Simulation summary

We ran DFT-r2SCAN on CsKTc2N4 (No. 82) and found that its formation energy is -0.30 eV/atom.

When Ge (P-6m2) (no spin) is calculated with DFT-r2SCAN, the formation energy is 0.16 eV/atom.

When SrTcRhSi2 (No. 129) (no spin) is calculated with DFT-r2SCAN, the formation energy is -0.70 eV/atom.

When potassium beryllium fluoroborate (No. 167) is calculated with r²SCAN+rVV10, the formation energy is -3.07 eV/atom.

When La5NiGa2 (No. 69) is calculated with DFT-r2SCAN, the formation energy is -0.42 eV/atom.

When Hf2Pd (No. 139) is calculated with DFT-PBE, the formation energy is -0.51 eV/atom.

When TiTa2V6 (No. 164) is calculated with DFT-PBE, the formation energy is -0.04 eV/atom.

We ran DFT-r2SCAN on NGW (No. 82) and found that its formation energy is -2.73 eV/atom.

When sodium cyanide (No. 186) is calculated with DFT-PBE, the formation energy is -0.16 eV/atom. As measured, NaCN (cubic, Fm-3m) has a formation enthalpy of -90 kJ/mol (298 K).

We ran DFT-r2SCAN on ReCo2Pd2 (No. 194) and found that its formation energy is 0.06 eV/atom.

When Mg2HgF6 (No. 12) is calculated with DFT-HSE06, the formation energy is -2.94 eV/atom.

We ran r²SCAN+rVV10 on RaSiO2S (No. 19) and found that its formation energy is -2.73 eV/atom.

When Ba2IrTaS6 (No. 164) is calculated with r²SCAN+rVV10, the formation energy is -1.57 eV/atom.

When SrMnN (P42/mmc) is calculated with DFT-r2SCAN, the formation energy is -0.67 eV/atom.

We ran DFT-r2SCAN on ScP2 (No. 14) and found that its formation energy is -1.04 eV/atom.

When UMoB4 (No. 65) is calculated with DFT-r2SCAN, the formation energy is -0.58 eV/atom.

When cobalt monohydride (No. 194) is calculated with DFT-r2SCAN, the formation energy is 0.12 eV/atom.

We ran DFT-PBE on BaMg2Al2N4 (No. 83) and found that its formation energy is -0.98 eV/atom.

When BaZrN2 (No. 129) is calculated with DFT-HSE06, the formation energy is -1.38 eV/atom.

We ran r²SCAN+rVV10 on LaBiOTe2 (R-3m) and found that its formation energy is -1.72 eV/atom.

We ran r²SCAN+rVV10 on Tl2Cu2SiSe4 (C2) and found that its formation energy is -0.40 eV/atom.

We ran r²SCAN+U on Ni2MnTeO6 (No. 146) and found that its formation energy is -1.45 eV/atom.

We ran DFT-r2SCAN on barium borate (No. 148) and found that its formation energy is -2.89 eV/atom.

We ran DFT-r2SCAN on Mg2Ni3O8 (No. 12) (no spin) and found that its formation energy is -1.56 eV/atom.